Q: What does r2SCAN+rVV10 give for the (111) surface of Mo2MnB2 (space group P4/mbm)?
A: The specific surface energy is 3.7 J/m2.